First-principles data

Calculations on CaIn2PbBr6 (R3) with DFT (PBEsol) yield a ΔH_f of -1.2 eV atom⁻¹.

Calculations on YInS2 (P63/mmc) with MACE-MPA-0 (machine-learned potential) yield a ΔH_f of -1.4 eV atom⁻¹.

With r2SCAN meta-GGA, we obtain for tetragonal Cu1 Hg5 (P4/mmm, tetragonal) a ΔH_f of 0.1 eV atom⁻¹.

With DFT (PBEsol), we obtain for orthorhombic Cd1 Hg1 S2 (Pmc21, orthorhombic) a ΔH_f of -0.4 eV atom⁻¹.

With rVV10, we obtain for Hf2ZrSnS8 (C2/m) a ΔH_f of -1.4 eV atom⁻¹.

Calculations on trigonal Al3 In1 P2 Sb2 (P3m1, trigonal) with DFT-LDA yield a ΔH_f of -0.3 eV atom⁻¹.

Calculations on rhombohedral Sb1 Sc2 Te1 (R3m, rhombohedral) with SCAN+rVV10 yield a ΔH_f of -1.1 eV atom⁻¹.

With PET-MAD-S 1.6 (machine-learned potential), we obtain for tetragonal Ge1 Pt1 Si3 V3 (P4mm, tetragonal) a ΔH_f of -0.2 eV atom⁻¹.

Calculations on orthorhombic B2 Mn2 Rh1 (Cmmm, orthorhombic) with vdW-DF-cx (remark: doubtful: it includes the strain energy of another functional's geometry) yield a ΔH_f of -0.3 eV atom⁻¹.

Calculations on cubic Ag1 Ca1 Cd1 Y1 (F-43m, cubic) with rev-vdW-DF2 yield a ΔH_f of -0.3 eV atom⁻¹.

Calculations on LaCo2Sn2B (P4/mmm) with PET-OMat-S (machine-learned potential) yield a ΔH_f of -0.3 eV atom⁻¹.

Calculations on orthorhombic Mo1 Ti3 (Cmmm, orthorhombic) with PET-OMAD-S (machine-learned potential) yield a ΔH_f of 0.0 eV atom⁻¹.

With DFT-LDA, we obtain for tetragonal Ga2 Mg1 N4 Si1 (I-42m, tetragonal) a ΔH_f of -1.2 eV atom⁻¹.

Calculations on monoclinic Ag1 Ba1 Na1 S2 Sn1 Te2 (C2, monoclinic) with DFT (PBEsol) yield a ΔH_f of -0.8 eV atom⁻¹.

Calculations on Fe4ZnGa3Al4 (Imm2) with r2SCAN meta-GGA yield a ΔH_f of -0.1 eV atom⁻¹.

With r²SCAN+D4+SOC, we obtain for monoclinic Al2 Ga2 Se1 Te5 (Cm, monoclinic) (remark: doubtful: it includes the strain energy of another functional's geometry) a ΔH_f of -0.5 eV atom⁻¹.